Calculated properties

| Formula | System | Functional | Remark | Adsorption energy relative to the isolated gas-phase atom (positive = exothermic) [eV] |
|---|---|---|---|---|
| single Co atom adsorbed on bare Ge(100) in the p(2×2) asymmetric-dimer reconstruction | including any reaction with the surface | DFT-PBEsol | the same calculation in r2SCAN+rVV10 missed its lab check; an atom lies within the surface; it reacts with the surface, and a lower structure may well be missing | 4.77 |